DFT results

With PBEsol on r2SCAN geometries, we obtain for Na_i migration in hexagonal TaN (tantalum nitride) in P-62m, #189 (remark: not checked against measurements; may not be converged with the cell's size) a solution energy at the highest saddle (against bulk Na) of 11.26 eV.